DFT results

- monoclinic Zr2TiNiSi4 in Pm, -4.5% biaxial strain in the (100) plane, other dimensions held: LDA average DOS within approximately ±0.2 eV of the Fermi level 0.474 states/eV per atom
- Pd2Si in P-62m: r²SCAN average DOS within approximately ±0.2 eV of the Fermi level 0.203 states/eV per atom
- hexagonal ordered W0.5Mo0.5PCl in P-6m2: r²SCAN average DOS within approximately ±0.2 eV of the Fermi level 0.643 states/eV per atom
- tetragonal ZnAl2O4 (zinc aluminate) in I4/mmm: GGA-PBEsol average DOS within approximately ±0.2 eV of the Fermi level 0.089 states/eV per atom
- trigonal ordered Sn0.25Ge0.625Si0.125 in P3m1: GGA-PBE average DOS within approximately ±0.2 eV of the Fermi level 0.103 states/eV per atom
- hexagonal ordered MnSe0.5Te0.5 in P-6m2, +0.8% biaxial strain in the (0001) plane: rev-vdW-DF2 (remark: doubtful) average DOS within approximately ±0.2 eV of the Fermi level 0.113 states/eV per atom
- hexagonal InBN2 in P-6m2: r2SCAN+rVV10 average DOS within approximately ±0.2 eV of the Fermi level 0.112 states/eV per atom
- hexagonal ZnAl2GeO6 in P-6m2: r2SCAN+D3(BJ) average DOS within approximately ±0.2 eV of the Fermi level 0.070 states/eV per atom
- orthorhombic CoNiB in Fmmm, at 8 GPa: GGA-PBEsol average DOS within approximately ±0.2 eV of the Fermi level 0.767 states/eV per atom, spin polarization near the Fermi level -9.96 %, largest on-site spin moment 0.499 μ_B
- rhombohedral ordered In0.5Ga0.5As0.5Sb0.5 in R3m, +2% biaxial strain in the (0001) plane: LDA average DOS within approximately ±0.2 eV of the Fermi level 0.103 states/eV per atom, total energy per atom referenced to zero strain 6.588 meV atom⁻¹, mean in-plane normal stress in the tension-positive convention 1.915 GPa
- trigonal CrMoN2 in P-3m1: LDA (remark: doubtful) average DOS within approximately ±0.2 eV of the Fermi level 0.638 states/eV per atom, Fermi velocity averaged over the Fermi surface 4.580 10⁵ m/s
- orthorhombic TiWAl4 in Amm2: r²SCAN average DOS within approximately ±0.2 eV of the Fermi level 0.571 states/eV per atom
- rhombohedral WNbCSi in R3m: r2SCAN+rVV10 average DOS within approximately ±0.2 eV of the Fermi level 0.756 states/eV per atom, Fermi velocity averaged over the Fermi surface 4.007 10⁵ m/s
- Ti2SSe3, sheet: GFN1-xTB (tight binding) average DOS within approximately ±0.2 eV of the Fermi level 0.413 states/eV per atom
- rhombohedral Sc2FeAl3 in R-3m, on the lattice of Lu2FeAl3: optB88-vdW average DOS within approximately ±0.2 eV of the Fermi level 0.969 states/eV per atom, spin polarization near the Fermi level -22.22 %, largest on-site spin moment 2.110 μ_B
- orthorhombic TiCoPtCu in Pmmm: GGA-PBE (remark: doubtful) average DOS within approximately ±0.2 eV of the Fermi level 0.245 states/eV per atom
- WTiSi2 in Pmc21, -1% uniaxial strain along [001]: GGA-PBEsol average DOS within approximately ±0.2 eV of the Fermi level 0.690 states/eV per atom, total energy per atom referenced to zero strain 0.839 meV atom⁻¹, σ_uniaxial (tensile > 0) -1.837 GPa
- cubic Ni7Au in Fm-3m, on the lattice of CuNi7: AM05 average DOS within approximately ±0.2 eV of the Fermi level 1.601 states/eV per atom, spin polarization near the Fermi level -79.67 %, largest on-site spin moment 0.657 μ_B
- cubic CaPb3 in Pm-3m: LDA (remark: doubtful) average DOS within approximately ±0.2 eV of the Fermi level 0.472 states/eV per atom, Fermi velocity averaged over the Fermi surface 4.884 10⁵ m/s
- tetragonal ordered Sn0.25Ge0.25Si0.5P in I-4: GGA-PBE average DOS within approximately ±0.2 eV of the Fermi level 0.252 states/eV per atom
- trigonal Cr2Si in P-3m1: r²SCAN (remark: doubtful) average DOS within approximately ±0.2 eV of the Fermi level 0.583 states/eV per atom, spin polarization near the Fermi level -95.21 %, largest on-site spin moment 2.626 μ_B
- Li2RhAl in F-43m, +3.6% uniaxial strain along [110], other dimensions held: vdW-DF average DOS within approximately ±0.2 eV of the Fermi level 0.359 states/eV per atom, Fermi velocity averaged over the Fermi surface 7.215 10⁵ m/s, σ_uniaxial (tensile > 0) 4.255 GPa
- trigonal EuMg2Sb2 in P-3m1, at 6 GPa: PBEsol+U (remark: doubtful) average DOS within approximately ±0.2 eV of the Fermi level 0.017 states/eV per atom
- monoclinic NbWS4 in Cm, +2.4% biaxial strain in the (100) plane: GGA-PBEsol average DOS within approximately ±0.2 eV of the Fermi level 0.432 states/eV per atom